Computed values

With vdW-DF2, we obtain for the (10-10) facet of CaPtGe in P-62m, no. 189 (slab thickness = 18.2 Å) an average DOS within approximately ±0.2 eV of the Fermi level of 0.444 states/eV per atom.
With r2SCAN+rVV10, we obtain for the (11-20) surface of Ni2AuInSb in P3m1 (6.3 Å film) a surface energy γ of 1.26 J m⁻².
Calculations on Ti substituting for Cr in CrGaSe3 in Cc (1 in 6) with rVV10 yield a net magnetic moment of the simulation cell (spin only) of 16 μB and a maximum site-projected spin moment of 2.982 μB.
With OFR2, we obtain for neutral Ge_Sn in ordered Sn0.125Ge0.875 in C2/m, no. 12 (supercell of 32 atoms, under germanium-rich conditions) (remark: doubtful: it includes the strain energy of another functional's geometry) an E_f of 0.13 eV.